Simulation summary

[HISS] V2CuAl (P4/mmm) (remark: without LO-TO splitting): maximum zone-center phonon frequency (no LO-TO splitting) = 380 cm^-1
[PET-MAD-S 1.6 (machine-learned potential)] Ti4Si3C (Pm-3m): formation energy = -0.3 eV atom⁻¹
[r2SCAN] ordered InP0.4Sb0.6 (R3m): atomic volume = 31 Å^3/atom
[PBEsol] Ti4N2PSe (P-6m2): softest optical mode frequency at q = 0 (negative if unstable) = 146.6 cm^-1, phonon resistivity ρ_ph perpendicular to c at T = 300 K = 21.24 μΩ cm, phonon resistivity ρ_ph parallel to c at T = 300 K = 16.48 μΩ cm, electron-phonon coupling strength λ = 0.309, electron mean free path at 300 K = 7.917 nm
[PET-MAD-S 1.6 (machine-learned potential)] Hf2CN4 (P-3m1): K_0 = 176 GPa
[MACE-MPA-0 (machine-learned potential)] Sr2SeH2 (P-3m1): elastic constant C44 = 35.68 GPa, Poisson's ratio (Hill) = 0.212, isotropic aggregate V_P = 4.735 km/s, aggregate shear-wave velocity V_S = 2.861 km/s, Debye temperature derived from elastic moduli = 332.3 K
[mBEEF] MgCu2In (Fm-3m): formation energy = -0.2 eV atom⁻¹
[r2SCAN] ZnAgAu2Sc2Mg2 (P-4m2): resistivity ρ at 300 K = 20 μΩ cm
[vdW-DF-cx] BiCa2I (R-3m): calculated bandgap energy = 1.4 eV
[HSEsol] PbCd3Se4 (Pm-3m): K_0 = 68 GPa
[WC] Cu3RbTeSe (P3m1): atomic volume = 28 Å^3/atom
[LDA] NiCdC2O6 (R-3): maximum site-projected spin moment = 1.558 μB
[HSE06] NaPbTlBr6 (P312): K_0 = 14 GPa
[r2SCAN] Bi3ScLu5Te3 (Cm): density of electronic states g(E) within roughly 0.4 eV on either side of the Fermi level = 0.451 states/eV per atom, highest Γ-point phonon frequency of the simulation cell = 171.0 cm^-1, mixing energy relative to Sc2BiTe and Lu2BiTe in the R-3m structure = -0.990 meV per atom
[r2SCAN+rVV10] PtCa2N2 (I4/mmm): density of electronic states g(E) within roughly 0.2 eV on either side of the Fermi level = 0.764 states/eV per atom
[r2SCAN] GaNaFr2Cl5F (I4mm): softest optical mode frequency at q = 0 (negative if unstable) = 25.97 cm^-1, ε_∞ (isotropic average) = 2.827, zero-frequency electronic refractive index (directional average) = 1.681, birefringence n_∥ − n_⊥ relative to the optic axis = -0.022
[SCAN+rVV10] ordered Sn0.25Ge0.75Te (Pm-3m): formation energy = -0.1 eV atom⁻¹
[LDA] InTi4C2S (P-6m2): density of electronic states g(E) within roughly 0.2 eV on either side of the Fermi level = 0.292 states/eV per atom
[r2SCAN] GaNi2Mn (P4/mmm), at the lattice parameters of MnIr2Ga: calculated bandgap energy = 0.0 eV; vs lab value: unstrained GaNi2Mn (phase not stated): band gap 0 eV (metallic, no gap)
[PET-OMAD-S (machine-learned potential)] Cu2GeSe2Te (Imm2): softest optical mode frequency at q = 0 (negative if unstable) = 48.89 cm^-1
[HSE06] CuKO (I4/mmm), +3% (001) biaxial strain: ε_⊥ (normal to the (001) plane) = -1.818 %
[rVV10] Al2SeSI2 (P-1) (remark: doubtful: it relaxed to a cell whose proportions differ from the given one's by over 8%): formation energy = -1.0 eV atom⁻¹
[PBEsol] CuBa2O3 (Immm): density of electronic states g(E) within roughly 0.2 eV on either side of the Fermi level = 0.117 states/eV per atom, arithmetic mean of the Voigt and Reuss shear moduli = 41.34 GPa, Hill Young's modulus E_H = 108.1 GPa, Poisson's ratio (Hill) = 0.308, isotropic aggregate V_P = 4.802 km/s, aggregate shear-wave velocity V_S = 2.531 km/s
[RPA@r2SCAN] In3AlN4 (R3m): formation energy = -0.3 eV atom⁻¹